Simulation summary

Hf(C<sub>6</sub>H<sub>4</sub>NO<sub>2</sub>)(OH)(H<sub>2</sub>O)<sub>5</sub>²⁺ (aq), dodecahedral, singlet, ligand bound by 1 carboxyl O and 1 ring N; ligand, in any protonation state: picolinate by ωB97M-V/SMD//B3LYP-D4 with no outer waters -> ligand carboxyl O–Hf Wiberg bond order 0.56, Hf-N(ring) bond order (Wiberg) 0.36, WBI of the Hf–O(hydroxide) bond 0.90, smallest WBI between Hf and a coordinated water molecule 0.31, WBI_max(Hf–OH₂) 0.37
a-In–Ga–Zn–O with cation ratio In:Ga:Zn = 10:1:1, O atom (of those within 4 Å) whose 1s level changes most at interstitial H (charge -1) by r²SCAN ΔSCF (remark: not checked against measurements; a learned potential made the glass; some sites aren't minima in HSE06; some sites include a lasting rearrangement of the glass; most sites probably have a lower form) -> 1-sigma scatter of the oxygen 1s core-electron binding energy shift (ΔCEBE) across 28 sites 0.42 eV
gaseous Si(OMe)3(acac), name: (acetylacetonato)trimethoxysilane by ωB97X-D3(BJ) -> zero-point energy 6.674 eV
β-Si3N4 (space group P63/m), Ge on Si's site next to interstitial H, net spin 1 μB at charge -2 and 0 μB at charge -3, in a metastable form at charge -2 by DFT-HSE06 (remark: it has rearranged away from the named sites; one charge is never the lowest (negative U); the pair isn't bound at some charges; such values missed their lab check) -> PL FWHM (0 K, hole capture, initial charge -3) 0.54 eV
α-cristobalite SiO<sub>2</sub>(101) at a hydroxyl coverage of 4.9 nm⁻² (one OH per silanol Si), reaction O-SnI3* + H2O → O-SnI2(OH)* + HI (co-reactant's ligand exchange; following O-H* + SnI4 → O-SnI3* + HI; the grafted Sn is bonded to one O of the surface), cell area 1.63 nm² by HSE06-D3(BJ)//r²SCAN+rVV10 -> theoretical pre-reaction bandgap of the thin slab with surface states included 3.79 eV, E<sub>HOMO</sub> − E<sub>vac</sub> of the slab before the reaction step -7.63 eV, lowest unoccupied energy level of the starting slab with respect to vacuum -3.85 eV, theoretical E<sub>gap</sub> (thin slab, incl. surface states, after reaction, any gas product removed) 4.33 eV, energy of the slab's highest occupied state with respect to vacuum after reaction and desorption of any gaseous byproduct -7.90 eV, vacuum-aligned lowest empty level of the slab after reaction and purge of any gaseous product -3.57 eV
pristine Ir(111) slab, band of the rock of CH3 bonded to N (mixed with the antisymmetric N-C stretch of CH3 bonded to N; the 3rd highest in wavenumber of 4 such; 5 modes per cell) at the reacting site after the step Hf(NMe2)4 → Hf(NMe2)3* + NMe2*, 1.0 nm² surface cell by rev-vdW-DF2 (remark: such values missed their lab check in r2SCAN+rVV10; the product may have lower forms) -> intensity-weighted average harmonic wavenumber 1107 cm⁻¹
initially pristine α-Al<sub>2</sub>O<sub>3</sub>(1-102) with HBr adsorbed at 8.2 nm⁻², 1.22 nm² supercell by rev-vdW-DF2//r²SCAN+rVV10 (remark: a rebuilt layer, which a real surface needn't reach) -> vacuum level offset between the modified and unmodified surfaces (modified minus unmodified), referenced to the bulk-like region of the slab 2.62 eV
gaseous Rh(MeCp)(CO)2, name: dicarbonyl(methylcyclopentadienyl)rhodium by binary-encounter-Bethe (BEB) theory on G0W0 levels//ωB97X-D3(BJ) (remark: not checked against measurements) -> ⟨σ<sub>ion</sub> v⟩ for Maxwellian electrons at kT_e = 2 eV 1.2e-15 m³/s, ⟨σ<sub>ion</sub> v⟩ for Maxwellian electrons at kT_e = 3 eV 7.3e-15 m³/s, ⟨σ<sub>ion</sub> v⟩ for Maxwellian electrons at kT_e = 5 eV 4e-14 m³/s, ⟨σ<sub>ion</sub> v⟩ for Maxwellian electrons at kT_e = 10 eV 1.9e-13 m³/s
ligand redistribution Al(C<sub>2</sub>H<sub>5</sub>)(CH<sub>3</sub>)<sub>2</sub>(g) + Zn(C<sub>2</sub>H<sub>5</sub>)<sub>2</sub>(g) → Al(C<sub>2</sub>H<sub>5</sub>)<sub>2</sub>(CH<sub>3</sub>)(g) + Zn(C<sub>2</sub>H<sub>5</sub>)(CH<sub>3</sub>)(g) by PBE0-D3(BJ)//ωB97X-D3(BJ) (remark: not checked against measurements) -> enthalpy of reaction at 298 K -2.5 kJ/mol
Si(110) with a single fluorine atom chemisorbed on each first-layer silicon atom, etch step (*Si)(*SiF)SiF2 + HCl(g) → (*Si)SiClF2 + *SiHF (HCl breaking the Si-Si chain bond; once the site has reacted with 1 F2), cell area 1.25 nm² by RPBE//r²SCAN+rVV10 (remark: r2SCAN+rVV10 missed its lab check on barriers) -> E<sub>a</sub> (from the adsorbed state) 1.76 eV, transition-state energy relative to the separated reactants 1.85 eV, E<sub>a</sub>,rev 1.32 eV, effective barrier (largest energy rise from an earlier to a later state along the pathway) 1.85 eV
amorphous oxide of Ga and Zn in the atomic ratio 1:1, O atom (bonded to 2 Ga and 1 Zn; 3.19 Å from the defect) at an O vacancy with one H 2.2 Å away (charge -1; as H on metal; the missing O was bonded to 1 Ga and 3 Zn; the metals nearest to the vacant site are Zn at 1.5 Å, Zn at 1.9 Å, Zn at 2.1 Å, Ga at 2.3 Å and Ga at 3.4 Å) by DFT-r2SCAN (remark: such values missed their lab check; a learned potential made the glass; the structure isn't a minimum in HSE06; metals trap two of the electrons) -> ¹⁷O C_Q 5.26 MHz, EFG asymmetry parameter η 0.17
CoSi (cobalt monosilicide) (space group #198), random distribution of interstitial carbon, concentration of 6.2 per 100 lattice sites, magnetic moments initialized parallel, no lattice vibrations, isotropic average, spin-up and spin-down channels conducting in parallel by LDA + Kubo-Greenwood on PBEsol geometries (remark: not checked against measurements; spin mixing could raise it; unreliable and perhaps mostly an artifact, as the method gives even the perfect crystal a sizable resistivity; the host has few or slow carriers, so it may be off severalfold; the interstitials may not be on their most stable site; another site could change it twofold or more; a cell changed shape, which a film might not allow; not fully relaxed) -> residual (zero-temperature) resistivity 364 μΩ-cm, residual electrical resistivity normalized by defect concentration 58 μΩ cm per % of sites
the reaction MoO2Cl2* → MoOCl2* + O* on Si-terminated Mo3Si(110) precovered with 17.7 Mo per nm², 1.35 nm² cell by harmonic transition-state theory on optB88-vdW//rev-vdW-DF2 (remark: the same calculation in rev-vdW-DF2 missed its lab check on clean surfaces' barriers; an adsorbed state may be short-lived; it may split as it lands; the barrier may be far too high, as the path may not begin at the reactant's lowest pose; may be too fast, as any rise to the separated fragments isn't counted) -> log10 of the forward rate constant in s⁻¹ at 200 °C 7.3, log10 of the forward rate constant in s⁻¹ at 300 °C 8.2, log10 of the forward rate constant in s⁻¹ at 400 °C 8.8
CH3N(CH3)CH2CH2NCH2 adsorbed on Al-terminated Ni2Al3(10-11) by detailed balance with unit sticking on optB88-vdW//rev-vdW-DF2 (remark: the same calculation in rev-vdW-DF2 missed its lab check on binding energies) -> log10 of the desorption rate constant in s⁻¹ at 200 °C -13.6, log10 of the desorption rate constant in s⁻¹ at 300 °C -7.7, log10 of the desorption rate constant in s⁻¹ at 400 °C -3.6
substitutional Zr on the S site in freestanding 2H-WS<sub>2</sub> monolayer by r²SCAN+rVV10 + spin-orbit coupling (remark: such values missed their lab check) -> (0/+) CTL above the VBM -0.06 eV, (0/+) CTL below the CBM 1.77 eV, ε(+1/0) − E<sub>vac</sub> -5.79 eV
single Si atom on free-standing graphene, V6 vacancy (one missing hexagon) by HSE06-D3(BJ) on r²SCAN+rVV10 geometries (remark: barely checked against measurements) -> binding energy at the most stable site (relative to the free atom, positive if bound) 7.22 eV, energy relative to an adatom on the pristine sheet, at its deepest site -6.68 eV
molybdenite (moly disulfide) (space group #194), K<sub>Mo</sub> defect by DD-RSH-CAM (remark: not converged with the cell's size; a lower state may be missing) -> (2-/-) CTL below the CBM 0.74 eV
the reaction C6H6* → CHCHCHCHCHCH* on Pt(111) by r²SCAN+rVV10//rev-vdW-DF2 (remark: not checked against measurements) -> reaction energy with each species adsorbed separately 0.90 eV
gaseous PMe2(NEtMe), name: (ethylmethylamino)dimethylphosphine by ωB97X-D3(BJ) -> center–ligand internuclear distance R(P–C) 1.836 Å, P–N interatomic distance 1.701 Å, angle subtended at P by two C atoms 98 degrees, smallest angle subtended at phosphorus by its carbon and nitrogen neighbours 102 degrees, θ<sub>max</sub>(C–P–N) 105 degrees
single Ge vacancy in the near-interface region of HfO<sub>2</sub> on (001)-oriented Ge, HfO<sub>2</sub>/Ge(001) interface 1 at the upper face of the Ge, 4.7 Å deep in Ge, site with Ge coordination number 4 by TASK (remark: one site in one model; shallow levels aren't counted) -> stable charge state q for E<sub>F</sub> = E<sub>V</sub> (Ge) 0.00 e, stable charge state with the Fermi level at the conduction band minimum of Ge -2 e
bulk AlSb (F-43m) in which 1.56% of the aluminum sites are occupied by magnesium (impurity density 2.7×10²⁰ cm⁻³), non-SOC calculation, ordered array of charge-neutral dopants, undoped r2SCAN+rVV10 cell parameters by TASK on r²SCAN geometries (remark: the same calculation in HSE06 missed its lab check) -> theoretical hole-induced band gap change in the pristine host (jellium model, equal carrier density) 0.010 eV, optical effective mass for the same hole doping modelled by a uniform neutralising background instead of dopants 0.395 m_0, unscreened plasmon energy of the undoped host at matched hole density in a homogeneous neutralizing background 0.967 eV
the reaction CoCp2* + O* → Co(cyclo[CCHCHCHCH])(Cp)* + OH* on Co(0001) by harmonic transition-state theory on optB88-vdW//rev-vdW-DF2 (remark: the same calculation in rev-vdW-DF2 missed its lab check on barriers; an adsorbate's ring lies on the surface, and has nearly left its metal) -> base-10 logarithm of the per-site reverse rate constant in s⁻¹ at 300 °C and unit coverages -4.7
a-InGaZnO<sub>4</sub> (cooling rate 3 K/ps), Zn atom (bonded to 5 O; 3.22 Å from the defect) at an O vacancy (charge 0; the missing O was bonded to 2 In and 1 Ga; nearest metals In at 1.4 Å, In at 2.3 Å, Ga at 2.4 Å, In at 3.1 Å and Zn at 3.2 Å) by DFT-r2SCAN (remark: such values missed their lab check; a learned potential made the glass) -> C_Q(⁶⁷Zn) -17.3 MHz, EFG asymmetry parameter η 0.81
(-111) crystal plane of beta-phase ZrF<sub>4</sub>, as a surface, reaction Zr* + 4 F* + 4 SiI4(g) → Zr vacancy + ZrI4(g) + 4 SiFI3(g) at a top Zr atom (originally bonded to 6 F), 1.80 nm² supercell by HSE06-D3(BJ)//r²SCAN+rVV10 (remark: r2SCAN+rVV10 missed its lab check on which materials etch) -> overall reaction energy, normalized per atom removed 1.66 eV
a-In–Ga–Zn–O with cation ratio In:Ga:Zn = 2:1:3, O atom (bonded to 1 In and 3 Zn; 2.90 Å from the defect) at two interstitial H from a split H2 (charge 0; as one H on metal and a hydroxyl; the metals nearest to either H are Zn at 1.7 Å, Zn at 1.8 Å, Zn at 2.2 Å, In at 2.6 Å and In at 2.8 Å) by HSE06 on r²SCAN geometries (remark: such values missed their lab check; a learned potential made the glass) -> ¹⁷O C_Q -1.54 MHz
TiB<sub>2</sub> (titanium diboride) (space group #191), Pt<sub>Ti</sub> defect by PBEsol on r²SCAN geometries (remark: not checked against measurements; may not be converged with the cell's size) -> dissolution energy of Pt with elemental bulk Pt and Ti as reference states 5.92 eV
bare AlN (10-10) substrate, C atom (in C5H2F5O2; bonded to 3 F and C) of reacted hexafluoroacetylacetone (enol) (split into C5H2F5O2 (on Al and N) and F (on Al)), surface coverage 1.08 nm⁻² by r²SCAN on r²SCAN+rVV10 geometries (remark: other products may be lower; less sure, as electrons probably drifted into a level that the hole pulls down) -> QTAIM charge of C in the presence of the core hole, including the hole's charge 0.84 e, gain in QTAIM electron population of the adsorbate due to the core hole (exaggerates the charge transfer) 0.44
Al (space group Fm-3m), randomly placed F atoms on Al sites, 2.9 per 100 lattice sites by LDA on PBEsol geometries (remark: many defects may have changed form on relaxing) -> N(E<sub>F</sub>) 0.40 states/(eV atom)
GaN (gallium mononitride), As<sub>N</sub>-V<sub>N</sub> complex, spin-polarized, total moment 1 μB at charge state 0 and 0 μB at charge state -1 by DFT-r2SCAN (remark: such values missed their lab check) -> E<sub>rel</sub> (q = 0, from the q = -1 geometry) 0.64 eV, Huang–Rhys factor in charge state 0, starting from the geometry of charge state -1 22, effective mode energy in charge state 0, one-dimensional 0/-1 configuration coordinate 25 meV, E<sub>rel</sub> (q = -1, from the q = 0 geometry) 0.63 eV, Huang–Rhys factor in charge state -1, starting from the geometry of charge state 0 19, effective mode energy in charge state -1, one-dimensional 0/-1 configuration coordinate 27 meV
amorphous oxide of In and Ga in the atomic ratio 2:1, In atom (bonded to 4 O; to 6 O without the defect; 2.39 Å from the defect) at interstitial H (charge -1; as a hydroxyl; nearest metals Ga at 2.3 Å, In at 2.4 Å, In at 2.5 Å, In at 2.7 Å and In at 2.8 Å) by DFT-r2SCAN (remark: such values missed their lab check, which had only other elements; a learned potential made the glass; it may ionize in a larger cell; metals trap two of the electrons, and in HSE06 such forms are almost never as stable as charge +1) -> ¹¹⁵In NMR quadrupolar coupling parameter C_Q -184 MHz, EFG asymmetry parameter η 0.84
regular As-As bond + N, near the Al<sub>2</sub>O<sub>3</sub>/In<sub>0.5</sub>Ga<sub>0.5</sub>As(001) interface, As-terminated, d = 1.2 Å into In<sub>0.5</sub>Ga<sub>0.5</sub>As, interface 1: upper As-term. In<sub>0.5</sub>Ga<sub>0.5</sub>As(001)/Al<sub>2</sub>O<sub>3</sub> by DFT-r2SCAN (remark: one site in one model; includes a wider rearrangement of the stack; the same calculation in HSE06 missed its lab check) -> (+1/-1) charge transition level above the VBM of In<sub>0.5</sub>Ga<sub>0.5</sub>As 0.00 eV
complex of added fluorine and a trivalent carbon center (back-bonded to three Si) near the interface in structural model 2 of SiO<sub>2</sub>-covered polar-face 4H-SiC, in the 4H-SiC, 0.9 Å away from interface 2 with SiO<sub>2</sub>, C face (000-1) by HISS (remark: one site in one model; the site was built around H, so may be tight; a lower structure may be missing; not checked against measurements) -> reaction energy ΔE for passivation with F<sub>2</sub> molecules as the atom reservoir (ΔE < 0 if exothermic, E<sub>F</sub> at midgap in 4H-SiC) -2.86 eV, defect passivation reaction energy from HF evolving 1/2 H<sub>2</sub>, exothermic negative, E<sub>F</sub> at midgap of 4H-SiC 0.18 eV